Calculated properties

With r2SCAN+rVV10, we obtain for the reaction SiHSiH3(g) + H* → SiH2(SiH3)* (insertion in a surface bond) at a surface Si atom at a step's edge on H-covered Si(001)-2×1 with unrebonded SB steps (4.73 nm² cell) a new Si-Si bond length in the product of 2.37 angstrom and a product-state bond length of the newly formed Si–H bond of 1.50 angstrom.
Calculations on wurtzite ZnO with 25% Li and 25% Al on the cation sublattice (stress-free, one quasi-random Zn24Li12Al12O48 cell, single domain) with DFT-LDA (remark: the same calculation in r2SCAN+rVV10 missed its lab check) yield a piezoelectric coefficient d33 of 13.3 pm/V, a piezoelectric coefficient d31 of -6.2 pm/V, a piezoelectric coefficient d15 of -12.6 pm/V and a thin-film piezoelectric coefficient d33,f along c, substrate-clamped of 7.50 pm/V.
With r2SCAN+rVV10, we obtain for the band of the antisymmetric Si-C stretch of CH3 bonded to Si (mixed with the skeletal bend at Si bonded to two C, Cl and O; rock of CH3 bonded to Si; one mode per cell) at the reacting site after the step O-H* + SiMe3Cl → O-SiMe2Cl* + CH4 on amorphous SiO2 with 4.1 OH per nm² (1.5 nm² cell) (remark: such values missed their lab check in r2SCAN+rVV10; one small patch, and a learned potential made the glass; the product may have lower forms) a harmonic frequency of 815 cm⁻¹ and a harmonic frequency of the deuterated isotopologue (D replacing H) of 733 cm⁻¹.
With r2SCAN+rVV10, we obtain for K (single atom) / free-standing 1L h-BN with one V_B (remark: this method missed its lab check) a binding energy at the global-minimum site with respect to the free atom, positive if bound of 4.22 eV, a relative energy of the permeation transition state (reference: isolated atom) of 1.50 eV, a most favourable site energy per K atom relative to bulk K of -3.30 eV, a transition-state energy for passing through the sheet, relative to bulk K of 2.42 eV, a most favorable site energy, adatom on the perfect sheet as reference of -4.03 eV and a saddle-point energy for permeation through the sheet, relative to an adatom on the pristine sheet of 1.69 eV.
With r2SCAN-D4//ωB97X-D3(BJ), we obtain for the gas-phase ion-pair formation e⁻ + Si(allyl)F3 → Si(allyl)F2⁺ + F⁻ + e⁻ (remark: not checked against measurements) a thermochemical threshold at 0 K of 10.81 eV.
With transition-state theory on r2SCAN+rVV10, we obtain for bis(ethylcyclopentadienyl)ruthenium adsorbed on a full inhibitor layer of bis(dimethylamino)dimethylsilane (bound by SiMe2(NMe2)2 + H* → SiC4H12N* + C2H7N; 2.3 per nm²), less one molecule per cell, on hydroxylated m-ZrO₂(-111) slab carrying 4.5 bridging OH per nm² (1.33 nm² cell, gas at 10 Pa) (remark: not checked against measurements; with estimated vibrations) a log₁₀ of the equilibrium fractional surface coverage of the undissociated molecule at 250 °C, reactions excluded of -3.8.
Calculations on the reaction MoF6 → MoF5* + F* at a full inhibitor layer of butanethiol (bound by BuSH → C4H9* + S* + ½ H2; 2.7 per nm²), less one molecule per cell, on bare tungsten(110) (1.48 nm² cell) with r2SCAN+rVV10 (remark: not checked against measurements; from a constrained structure, not a true saddle) yield a saddle-point energy relative to the isolated reactants of -3.64 eV and a ΔE_TS, inhibited minus uninhibited surface, each at its best site of -0.40 eV.
With harmonic transition-state theory on rev-vdW-DF2, we obtain for Mo adatom formation via Mo((CH₃)₃CN)* → Mo* + (CH₃)₃CN* on the Si-terminated (110) face of Mo₃Si (remark: this method missed its lab check on barriers) a log10(k_f/s⁻¹) at 200 °C of 1.2, a log10(k_f/s⁻¹) at 300 °C of 3.2, a log10(k_f/s⁻¹) at 400 °C of 4.6 and a log10 of the reverse rate constant in s⁻¹ at 300 °C, per site at unit coverages of 6.8.
Calculations on the gas-phase reaction HfCl3(NEtMe) → HfHCl3 + MeN=CHMe with CCSD(T)//PBE0-D3(BJ) (remark: not checked against measurements; the saddle lies below the separated products) yield a Δ‡H at 298 K (one step) of 178.6 kJ mol⁻¹.
With r2SCAN+rVV10, we obtain for a free-standing (111) film of 8 cation layers cut from rhombohedral (R3) HfO2 (indexed on a 5.1 × 5.1 × 5.1 Å cell, bare, faces named by its polarization as cut) (remark: this method missed its lab check; the film left that phase as it relaxed, and what it became depends on the search) a cation interlayer relaxation Δd_7,8 vs. bulk (counted from the P+ surface) of -1.3 %.
With LAK on r2SCAN geometries, we obtain for an In atom (neighbours O at 2.05, 2.06, 2.16 and 2.25 Å; nearest metal In at 3.15 Å; 2.19 Å from the defect) at an O vacancy (charge +1; the missing O was bonded to 2 In and 1 Zn; nearest metals In at 1.9 Å, In at 2.2 Å, Zn at 2.5 Å, Ga at 3.4 Å and Ga at 3.6 Å) in amorphous InGaZnO₄ (a-InGaZnO₄) (remark: not checked against measurements; a learned potential made the glass; the isotropic part lacks core polarization; this form is never the stable one in HSE06) an isotropic hyperfine constant A_iso of ¹¹⁵In of 885 MHz, an A_min(¹¹⁵In) (hyperfine principal value of smallest magnitude) of 840 MHz, a middle eigenvalue of the In-115 hyperfine matrix (ordered by magnitude) of 843 MHz and a strongest principal hyperfine coupling to the indium-115 nucleus of 971 MHz.
Calculations on tetrakis(dimethylamido)hafnium adsorbed on a full inhibitor layer of acetylacetone (enol) (bound by Hacac + NH2* → C5H7O2* + NH3; 3.4 per nm²), less one molecule per cell, on a-Si₃N₄ surface bearing 4.3 NH₂ groups and 4.3 NH groups per nm² (1.16 nm² cell, gas at 10 Pa) with transition-state theory on optB88-vdW//r2SCAN+rVV10 (remark: not checked against measurements; one patch of a glass that a learned potential made; the slab has a lower form; with estimated vibrations) yield a log₁₀ of the equilibrium fractional surface coverage of the undissociated molecule at 250 °C, reactions excluded of -8.3.
Calculations on a vacancy of Ge next to interstitial H in diamond-cubic Ge (Fd-3m) (net spin 1 μB at charge -2 and 0 μB at charge -3) with DD-r2SCAN (remark: less sure for a partly filled level; such values missed their lab check) yield a lattice relaxation energy in charge state -2, starting from the relaxed structure of charge state -3 of 0.05 eV, a Huang–Rhys factor on the q = -2 potential energy surface, starting from the q = -3 structure of 3.4, an effective vibrational energy ħΩ of the charge -2 state along the -2/-3 configuration coordinate of 13 meV, a lattice relaxation energy in charge state -3, starting from the relaxed structure of charge state -2 of 0.05 eV, a Huang–Rhys factor on the q = -3 potential energy surface, starting from the q = -2 structure of 3.7 and an effective vibrational energy ħΩ of the charge -3 state along the -2/-3 configuration coordinate of 14 meV.
With r2SCAN meta-GGA, we obtain for the Cl-doped (10-13)[1-210] symmetric tilt GB in hcp Ru (one solute atom per 0.67 nm²) (remark: not checked against measurements; the host has moments that may be an artifact) an energy change on moving the solute from a substitutional site in bulk Ru to its most stable site on either fracture surface of -6.57 eV.
With harmonic transition-state theory on RPBE//rev-vdW-DF2, we obtain for the surface reaction Ti(CH₃)(NH)Cl₃_ads → Ti(NH)Cl₃_ads + CH₃_ads at the N/Ti-terminated (100) surface of TiN a log10(k_f/s⁻¹) at 200 °C of 1.2, a log10(k_f/s⁻¹) at 300 °C of 3.1, a log10(k_f/s⁻¹) at 400 °C of 4.5 and a log10 of the reverse rate constant in s⁻¹ at 300 °C, per site at unit coverages of -0.9.
Calculations on the reaction TiBr4* → TiBr3* + Br* on Si-terminated C54-TiSi2(111) precovered with 8.8 Si per nm² (1.36 nm² cell) with rev-vdW-DF2 yield a length of the breaking Ti-Br bond in the transition state of 2.82 angstrom, an imaginary frequency of the transition state (magnitude, rigid slab) of 46 cm⁻¹, a net Bader charge of the adsorbate at the transition state of -0.29 e and a ΔZPE‡ (forward) of -0.01 eV.
With a mean-field microkinetic model on r2SCAN+rVV10//rev-vdW-DF2 (worse than guessing on published processes), we obtain for thermal ALD of WSi2 on Si-terminated tetragonal WSi2(112) from W((CH3)3CN)2(N(CH3)2)2, then SiH4, then H2 (doses: 10 Pa for 2 s then 100 Pa for 10 s then 100 Pa for 10 s, with 5 s purges) (remark: this model missed its lab check; growth from the precursor alone may be false; the model has no sink for the precursor's carbon, so any that stays limits growth; saturation is unsure, as dense layers rebuild the surface; no growth of WSi2, with solid Si3N4 favoured; that may be false, as this functional puts deposition too far uphill) a net number of Si atoms deposited per unit area per cycle at 100 °C of 0.00 atoms/nm², a net number of W atoms deposited per unit area per cycle at 100 °C of 0.00 atoms/nm², a net number of Si atoms deposited per unit area per cycle at 400 °C of 0.23 atoms/nm² and a net number of W atoms deposited per unit area per cycle at 400 °C of 0.12 atoms/nm².
With PBE0-D3(BJ)/SMD//B3LYP-D4, we obtain for the aqueous cleavage of the Y-O bond of Y(OH)F(H2O)-OY(OH)2(H2O) (a cluster model of Y2O3) by H2O2 (keeping its O-O bond) (3 further explicit waters, etchant at 1 mol/L, an alternative to the lowest path found, a path on which the metal first binds the new group) (remark: this method missed its lab check; the metal has fewer neighbors than in many solids, so may react far more easily than its film; the metal may hold too few waters; ωB97M-V's barriers on metals are below measured ones; forms with a further bridge, which can be much lower, were left out) a Gibbs free energy of activation ΔG‡ at 25 °C for the greatest climb from the reactants or any previously reached minimum of 35.0 kJ mol⁻¹.
With HSE06 on r2SCAN geometries, we obtain for an O atom (bonded to 1 In and 2 Ga; 2.60 Å from the defect) at an O vacancy holding one H (charge -1; as H on metal; the missing O was bonded to 3 In and 1 Ga; nearest metals Ga at 1.4 Å, In at 2.0 Å, In at 2.5 Å, In at 3.6 Å and Ga at 3.9 Å) in a-InGaZnO (In:Ga:Zn = 3:1:1) (remark: such values missed their lab check; a learned potential made the glass; metals trap two of the electrons, and in HSE06 such forms are almost never as stable as charge +1) a NQCC C_Q for ¹⁷O of 6.41 MHz.
With HSE06 ΔSCF on r2SCAN geometries, we obtain for an O atom (neighbours In at 2.08 Å (which has 6 O), In at 2.15 Å (4 O), In at 2.15 Å (5 O), In at 2.57 Å (5 O); 3.49 Å from the defect) at an O vacancy (charge 0; the missing O was bonded to 4 In; nearest metals In at 1.9 Å, In at 2.2 Å, In at 2.6 Å, In at 2.7 Å and Zn at 3.2 Å) in a-InGaZnO (In:Ga:Zn = 2:1:1) (remark: not checked against measurements; a learned potential made the glass) a ΔE_B(O 1s) with respect to the pristine-film O average of -0.01 eV.
Calculations on P on O's site in bixbyite In2O3 (Ia-3) (net spin 1 μB at charge +4 and 0 μB at charge +3) with HISS (remark: it has rearranged away from the named sites; one charge is never the lowest (negative U); one vibration describes it poorly; such barriers missed their lab check, and real ones can be far lower) yield a Marcus electron-capture barrier, q = +4 of 0.05 eV.
With harmonic transition-state theory on optB88-vdW//rev-vdW-DF2, we obtain for the surface step IrCl(CO)₃* + AlI₃* → Ir(CO)₃* + AlClI₃* on the Al/Ir-terminated (110) face of IrAl (remark: the same calculation in rev-vdW-DF2 missed its lab check on barriers; the barrier may be far too high, as the path may not begin at the reactant's lowest pose; only an estimate, as no saddle converged) a base-10 logarithm of the per-site forward rate constant in s⁻¹ at 200 °C and unit coverages of 6.1, a base-10 logarithm of the per-site forward rate constant in s⁻¹ at 300 °C and unit coverages of 7.3 and a base-10 logarithm of the per-site forward rate constant in s⁻¹ at 400 °C and unit coverages of 8.2.
With r2SCAN-D4/SMD//B3LYP-D4, we obtain for Si-N bond scission by aqueous H₃PO₄ in Si(OH)₃-NHSiF₃ (a model cluster for Si3N4) (3 further explicit waters, etchant at 1 mol/L, associative path) (remark: this method missed its lab check; ωB97M-V's Si-N barriers are far below those from measured etch rates) a Gibbs free energy of activation ΔG‡ at 25 °C for the greatest climb from the reactants or any previously reached minimum of 55.3 kJ mol⁻¹ and a base-10 logarithm of the per-bond Eyring rate in s⁻¹ at 25 °C and an etchant concentration of 1 mol L⁻¹ of 3.1.
Calculations on the gas-phase DEA channel RuH(PF₃)₃ + e⁻ → RuH(PF₃)₂⁻ + PF₃ with r2SCAN-D4//ωB97X-D3(BJ) (remark: not checked against measurements) yield a thermochemical threshold at 0 K of -0.39 eV.
Calculations on one Cr atom on free-standing pristine hexagonal bilayer SiO2 with HSE06+rVV10 on r2SCAN+rVV10 geometries (remark: the same calculation in r2SCAN+rVV10 missed its lab check) yield a binding energy at the global-minimum site with respect to the free atom, positive if bound of 0.12 eV and a relative energy of the permeation transition state (reference: isolated atom) of 0.53 eV.
Calculations on Al-Nb co-doped m-ZrO₂ (P21/c), 12.5 cat% Al and 12.5 cat% Nb (stress-free, one quasi-random Zr24Al4Nb4O64 cell) with DFT-LDA (remark: not checked against measurements) yield an energy difference from the polar Pca2_1 phase, E − E(Pca2_1) of -50.6 meV per formula unit.
Calculations on In-substituted wurtzite GaN (33.3% cation-site substitution) ((0001) film at -2% biaxial strain, one quasi-random Ga32In16N48 cell, uniform polarization reversal through the layered hexagonal structure) with DFT (PBEsol) (remark: the same calculation in r2SCAN+rVV10 missed its lab check; real films switch at far lower fields) yield an ideal coercive field from the steepest point of the switching energy profile, forward of 47.6 MV/cm and an E_c,int from the path's maximum slope, backward direction of 48.2 MV/cm.
Calculations on Ir5Sn7 (I4mm) (r2SCAN structure) with LAK + Boltzmann transport with a constant mean free path (remark: not checked against measurements) yield a transverse orbital magnetoresistance Δρ/ρ at Bλ = 100 T nm (averaged over three axes) of 0.72 %, a transverse orbital magnetoresistance Δρ/ρ at Bλ = 1000 T nm (averaged over three axes) of 14 %, a three-axis-averaged longitudinal orbital magnetoresistance at Bλ = 100 T·nm of 0.37 % and a three-axis-averaged longitudinal orbital magnetoresistance at Bλ = 1000 T·nm of 9.5 %.
Calculations on the reaction Hf(NMe2)4 → C8H23HfN4* + H* (by C-H scission; Hf(NMe2)4 = tetrakis(dimethylamido)hafnium) at a full inhibitor layer of butanethiol (bound by BuSH → C4H9S* + ½ H2; 6.1 per nm²), less one molecule per cell, on bare copper(111) (1.48 nm² cell, gas at 10 Pa) with transition-state theory on optB88-vdW//r2SCAN+rVV10 (remark: not checked against measurements; a higher saddle may lie on the way; with estimated vibrations) yield an Arrhenius E_a of the reaction from the adsorbed state at 250 °C of 2.82 eV, a log10 of the first-order rate constant for reaction of the adsorbed species, in s⁻¹, at 250 °C of -17.3 and a lg of the reactive collision probability at the surface at 250 °C of -28.5.
Calculations on an O atom (bonded to 1 In and 2 Ga; 3.89 Å from the defect) at interstitial H (charge +1; as a hydroxyl; nearest metals Zn at 2.5 Å, Zn at 2.5 Å, In at 2.5 Å, Ga at 2.8 Å and Ga at 2.8 Å) in a-InGaZnO (In:Ga:Zn = 4:2:3) with LAK on r2SCAN geometries (remark: such values missed their lab check; a learned potential made the glass) yield a NQCC C_Q for ¹⁷O of 4.17 MHz.
Calculations on the reaction MoO* → Mo* + O* on Mo(111) with harmonic transition-state theory on r2SCAN+rVV10//rev-vdW-DF2 (remark: the same calculation in rev-vdW-DF2 missed its lab check on barriers) yield a log10(k_f/s⁻¹) at 200 °C of 2.1, a log10(k_f/s⁻¹) at 300 °C of 4.0, a log10(k_f/s⁻¹) at 400 °C of 5.4 and a log10 of the reverse rate constant in s⁻¹ at 300 °C, per site at unit coverages of 6.0.
With RPBE-D3//r2SCAN+rVV10, we obtain for SiH(NMe2)3 adsorbed on amorphous Al2O3 with 7.2 OH per nm² (coverage 0.90 per nm², intact) (remark: not checked against measurements; one small patch, and a learned potential made the glass; the surface is metastable, as it has a lower form) an adsorption energy (negative if bound) of -1.39 eV.